First-principles data

BaZnCo2F8 (P-1, triclinic); r2SCAN+U; dE_g/dP 16.4 meV/GPa; calculated band gap volume deformation potential -0.77 eV; calculated slope of the minimum direct gap vs. ln(V/V_0) -0.77 eV; volume dependence of the magnetic moment, ∂ln m/∂ln V 0.02; bulk modulus B 47.1 GPa
Gd5Y3O12 (I212121, orthorhombic); r2SCAN meta-GGA; dE_g/dP 13.4 meV/GPa; calculated band gap volume deformation potential -1.92 eV; calculated slope of the minimum direct gap vs. ln(V/V_0) -2.36 eV; volume dependence of the magnetic moment, ∂ln m/∂ln V 0.02; bulk modulus B 144 GPa